DFT results

oxygen interstitial (O_i) in a-InGaZnO4 quenched at a rate of 3 K/ps, at a site where it rests at charge 0 as a peroxide ion, with O bonded to In at 2.19 Å, In at 2.22 Å, Zn at 2.26 Å, and O bonded to Ga at 2.10 Å, Zn at 2.11 Å | HSE (remark: a learned potential made the glass; not checked against measurements, and a related check on crystals missed; a single hole may be bound too weakly; one site in one model) | (0/-) CTL below the CBM 0.77 eV | (-/2-) CTL below the CBM 1.35 eV | (0/-) CTL above the VBM 1.96 eV | (-/2-) CTL above the VBM 1.37 eV